DFT results

According to GGA-PBE, ErIr2Si2 (P4/nmm) has an average volume per atom of 16.6 Å3/atom.